amorphous MgAl2O4, reaction Mg-O + HF → Mg-F + H-O of one molecule with one Mg-O bond, at one 2.09 Å bond picked as typical, with the attacked Mg bonded to 4 O, and the leaving O to 2 Al and 2 Mg at angles of 84°, 102° and 129° to the bond
functional: r2SCAN+rVV10
remark: this method missed its lab check on reaction energies; a learned potential made the glass; other bonds change too; the search is unsure in glasses with a metal; the molecule falls apart with no barrier
Gibbs energy of reaction ΔrG (25 °C, all partial pressures 1 bar): -0.39 eV
Gibbs energy of reaction ΔrG (400 °C, all partial pressures 1 bar): 0.20 eV
Gibbs energy of reaction ΔrG (900 °C, all partial pressures 1 bar): 0.98 eV

dissociation of adsorbed Ir(hfac)(CO)₂ into adsorbed Ir(CF₃C(O)CC(CF₃)O)(CO)₂ and adsorbed H on Ir(111) carrying 5.6 preadsorbed CO per nm², 1.61 nm² cell, hfac: hexafluoroacetylacetonate
functional: RPBE//rev-vdW-DF2
transition-state energy referenced to the vapor-phase reactant: 3.08 eV